First-principles data

HfZrN (space group Pm, no. 6), (001) in-plane biaxial strain of +1.5%; DFT-r2SCAN; volume: 15.9 Å³ per atom
RuSbS (space group P21/c), -0.75% uniaxial strain along [010]; DFT-PBEsol; volume: 18.0 Å³ per atom
In5Al2P2As5 (space group R3m, no. 160); DFT (LDA); volume: 25.3 Å³ per atom
Fe2PtPd9 (space group P4/mmm, no. 123); DFT-PBE; volume: 14.9 Å³ per atom